crystal  case  functional  remark  proportion of the band due to the named motion [%]
Q³ α-cristobalite SiO₂(101) surface (4.9 SiOH nm⁻²)  band of the torsion of OH bonded to Si (mixed with the bend of OH bonded to Hf; one mode per cell) at the reacting site after the step Hf-O-H* + SiH3(NiPr2) → Hf-O-SiH3* + HNiPr2 (earlier: HfCl4 binds at O-H and loses Cl as HCl, then H2O replaces the grafted group's Cl with OH, releasing HCl (three times)), 1.6 nm² cell  r²SCAN+rVV10  the product may have lower forms  47